- clean germanium (001) surface with a 2×1 reconstruction, reaction GaCl3(g) → GaCl2* + Cl* (dissociative adsorption; the two halves go to opposite ends of two neighbouring dimers) at whichever two nearby dimer atoms give the lowest path (bare Ge and bare Ge), 2.56 nm² cell: RPBE//r²SCAN+rVV10 (remark: r2SCAN+rVV10 missed its lab check on barriers; a higher saddle may lie on the way; a lower path may exist) activation barrier (from the adsorbed state) 0.50 eV, transition-state energy (relative to the separated reactants) -0.67 eV
- amorphous InGaZnO4, O atom (bonded to 1 In and 2 Ga; 3.31 Å from the defect) at an O vacancy (charge 0; the missing O was bonded to 2 Ga and 1 Zn; nearest metals Ga at 2.3 Å, Zn at 2.7 Å, Ga at 3.1 Å, Ga at 3.2 Å and Zn at 3.5 Å): HSE06 on r²SCAN geometries (remark: such values missed their lab check; a learned potential made the glass; includes a lasting rearrangement of the glass) quadrupole coupling C_Q of ¹⁷O 5.33 MHz
- bare AlN(10-10), band of the Mo-Cl stretch of Cl bonded to Mo (mixed with the motion of the slab's own bonds; one mode per cell) at the reacting site after the step MoO2Cl2 → MoO2Cl* + Cl*, 0.9 nm² cell: GGA-PBEsol (remark: not checked against measurements; the product may have lower forms; less sure, as it couples to atoms that were held) infrared intensity (per cell, field normal to the surface) 13 km/mol
- one palladium atom on free-standing graphene with a six-atom hole (one ring) whose 6 rim atoms are replaced by oxygen: RPBE on r²SCAN+rVV10 geometries (remark: the same calculation in r2SCAN+rVV10 missed its lab check) binding energy (at its deepest site, against the free atom, positive if bound) 0.90 eV, energy relative to the free atom (at the transition state for passing through) 0.10 eV, energy relative to an adatom on the pristine sheet (at its deepest site) -0.24 eV, energy relative to an adatom on the pristine sheet (at the transition state for passing through) 0.75 eV
- P21/c-phase ZrO2 with 12.5% Ce on cation sites, the dopants filling adjacent cation planes in turn, with the plane normal along the polar phase's b axis, stress-free, Zr28Ce4O64 cell: GGA-PBEsol (remark: not checked against measurements) mean optical permittivity 5.58
- gas-phase silylation Pt(acac)2 + SiH4 → Pt(SiH3)(acac) + Hacac, Hacac: acetylacetone (enol), acac: acetylacetonate: ωB97X-D3(BJ) H-O distance (new bond in the second product) 1.01 Å, H-O Mayer bond order (new bond in the second product) 0.86
- gaseous InMe: PBE0-D3(BJ) dipole moment 0.14 D, HOMO energy -5.41 eV, theoretical HOMO-LUMO gap 3.95 eV, zero-point energy 87.4 kJ/mol, standard entropy at 298 K 259 J/(mol K), harmonic wavenumber of the strongest infrared band 432 cm-1
- InAs, antimony dopant on an arsenic site: r²SCAN+rVV10 Bader charge of the Sb atom (defect charge 0) -0.57 e
- BF3 adsorbed on Si(110), with one H on each top Si atom, coverage 0.80 per nm², intact: r²SCAN+rVV10 net Bader charge on the adsorbate -0.04 e, vacuum level shift on adsorption 0.06 eV
- glassy Ga2O3, O atom (bonded to 3 Ga; 3.27 Å from the defect) at an O vacancy (charge +2; the missing O was bonded to 4 Ga; nearest metals Ga at 2.1 Å, Ga at 2.2 Å, Ga at 2.3 Å, Ga at 2.4 Å and Ga at 3.3 Å): r2SCAN meta-GGA (remark: not checked against measurements; a learned potential made the glass; without the cell's charged background, about 0.2 eV higher per unit of positive charge; with the core hole its sign may differ) initial-state O 1s binding-energy shift (relative to its element's mean in the defect-free film) 0.61 eV, initial-state O 1s binding-energy shift (relative to the same atom without the defect) 0.20 eV
- isolated neutral Sb–Os diatomic system, lowest electronic state found, classical scattering by the repulsive part of the potential, by centre-of-mass energy: scalar-relativistic r²SCAN (remark: not checked against measurements) momentum-transfer cross section (at 100 eV) 5.65 Å², momentum-transfer cross section (at 300 eV) 3.71 Å², momentum-transfer cross section (at 1000 eV) 2.14 Å², momentum-transfer cross section (at 3000 eV) 1.21 Å²
- amorphous SiO2 with 4.1 OH per nm², reaction O-H* + Ru(EtCp)2 → O-Ru(EtCp)* + EtCpH (Ru(EtCp)2 = bis(ethylcyclopentadienyl)ruthenium) at a full inhibitor layer of 2,2,6,6-tetramethyl-3,5-heptanedione (enol) (bound by Hthd + OH* → C11H19O2* + H2O; 1.4 per nm²), 1.45 nm² cell: r²SCAN+rVV10 (remark: one patch of a glass that a learned potential made; the reference layer relaxed to a lower form; the slab has a lower form) Bader charge of the reacting O atom at the transition state -1.54 e, Bader charge of the reacting H atom at the transition state 0.26 e, Bader charge of the reacting Ru atom at the transition state 0.79 e, Bader charge of the reacting C atom at the transition state -0.14 e